TASK run on SiO2 on Si0.75Ge0.25(001) pseudomorphic to Si, Si dangling bond (backed by two Si and one Ge, a model of the Pb1 centre) with added O near the interface, d_int = 1.0 Å (in Si0.75Ge0.25, from interface #1) (remark: one site in one model; one charge is only metastable; a lower structure may be missing; the passivant also bonds to other atoms; its rebonding leaves an atom further out short of a bond; its depth differs with its charge; the same calculation in HSE06 missed its lab check) finished: (+1/0) charge transition level above the VBM of Si0.75Ge0.25 = -0.29 eV
DFT-r2SCAN run on P_Si–H complex near the interface of HfO2/SiO2 on Si0.75Ge0.25(001) strained to Si, 7.3 Å deep in Si0.75Ge0.25, from interface 1 at its top (001) face bordering SiO2 (remark: one site in one model; a metastable level in HSE06; the passivant doesn't stay bonded at the defect; the same calculation in HSE06 missed its lab check) finished: (+2/+1) charge transition level above the VBM of Si0.75Ge0.25 = 0.04 eV